## ZrO2, (010) film, about 8 Å thick, with Hf for the outermost Zr
HSE06@PBE results
ionisation energy: 5.09 eV

## VTaO₅ (P2₁/m), 2D slab, layer number N = 1
DFT (PBE) results
ionisation energy: 8.72 eV

## ilmenite NbLiO₃, (101̄1)-oriented surface, film thickness 4.3 Å
DFT (PBE) results
ionisation energy: 7.09 eV

## α-Ga₂O₃, (101̄1)-oriented surface, film thickness 6.3 Å
DFT (PBE) results
ionisation energy: 7.60 eV

## Cd₂SiO₄ (Pbam), (010)-oriented surface, film thickness 14.6 Å
DFT-LDA results
ionisation energy: 5.50 eV

## RbBH₄, (001)-oriented film, thickness: approx. 10 Å, indexing: ordered cell, substitution: Cl for outermost H
r2SCAN meta-GGA results
ionisation energy: 4.01 eV

## BiSbSeTe₂ (R3m), 2D slab, layer number N = 1
RPBE+D3 results
ionisation energy: 5.06 eV

## In₃AsSb₂ (Imm2), (010)-oriented surface, film thickness 6.8 Å
HSE06 hybrid DFT results
ionisation energy: 5.15 eV

## SiGe₂N₄ (P2₁/m), (010)-oriented surface, film thickness 7.6 Å
HSE06@PBE results
ionisation energy: 6.75 eV

## Ruddlesden-Popper Ba2PbO4 (I4/mmm), (001) surface, 6.6 Å film
optB88-vdW results
ionisation energy: 3.39 eV

## Si₃N₄, (0001)-oriented film, thickness of about 7 Å, with substitution of the outermost N by Sb
DFT-LDA results
ionisation energy: 5.42 eV

## HgCdSTe (R3m), (112̄0)-oriented surface, film thickness 8.7 Å
DFT (PBEsol) results
ionisation energy: 5.38 eV

## ZnK₄P₂ (R3̄m), (112̄0)-oriented surface, film thickness 5.7 Å
DFT (PBE) results
ionisation energy: 2.10 eV

## zinc-blende SiGe, (110)-oriented surface, hydrogen-terminated film, 7.8 Å thick
PBE0@PBE results
ionisation energy: 5.24 eV

## Si₄Ge₂As₃P₃, 2D slab
DFT (PBE) results
remark: doubtful
ionisation energy: 5.51 eV

## AlGa₂As₃ (P3m1), (112̄0)-oriented surface, film thickness 10.0 Å
optB86b-vdW results
ionisation energy: 5.18 eV

## CdPb₂S₂Se (P3̄m1), (101̄0)-oriented surface, film thickness 3.6 Å
PW91 results
ionisation energy: 4.49 eV

## ZnTe, (110)-oriented film, approximately 9 Å thick
revPBE+D3(BJ) results
ionisation energy: 5.16 eV

## Cd₄MgS₄Te (I4̄m2), (100)-oriented surface, film thickness 4.3 Å
WC results
ionisation energy: 5.24 eV

## wurtzite GaP (P63mc), (10-10) surface, 6.6 Å film
DFT (PBE) results
ionisation energy: 5.31 eV
expt.: GaP (F-43m): ionisation energy = 6.05 eV

## Sn2GeSSe5 (Cm), sheet, 1 layer
r²SCAN+D3(BJ) results
remark: doubtful
ionisation energy: 6.29 eV

## Al₂InP₃, (010)-oriented film, ≈12-Å-thick layer, film plane {110} in the underlying cubic frame, outermost P exchanged for As
PBE+D3(BJ) results
ionisation energy: 5.30 eV

## beta-MgCl₂, 2D slab, thickness of 3 layers
r2SCAN meta-GGA results
ionisation energy: 8.44 eV

## SrH₂ (Fm3̄m), (110)-oriented surface, film thickness 8.3 Å
MS2 results
ionisation energy: 3.69 eV

## α-cristobalite GeO₂ (P4₁2₁2), (001)-oriented surface, film thickness 9.0 Å
DFT (PBEsol) results
ionisation energy: 8.08 eV

## Al4PAs2Sb (Cm), (010) surface, 4.1 Å film
optB88-vdW results
ionisation energy: 5.65 eV

## HfSiO₄ (Cmmm), (010)-oriented surface, film thickness 16.3 Å
DFT (PBE) results
ionisation energy: 6.99 eV

## brookite TiO2 (Pbca), (010) surface, 9.3 Å film
DFT (PBE) results
ionisation energy: 7.90 eV
expt.: TiO2 (anatase, I41/amd): ionisation energy = 7.3 eV (valence band maximum relative to vacuum)

## ilmenite-type NaNbO3 (R-3), (10-11) surface, 4.5 Å film
DFT (PBE) results
ionisation energy: 6.47 eV

## Li₄NH (I4₁/a), (110)-oriented surface, film thickness 3.4 Å
r2SCAN meta-GGA results
ionisation energy: 2.74 eV

## HgTe, (110)-oriented film, approximately 12 Å thick
DFT-LDA results
ionisation energy: 4.96 eV

## matlockite-type BaFI (P4/nmm), (100)-oriented surface, film thickness 6.9 Å
HSE06@PBE results
ionisation energy: 5.44 eV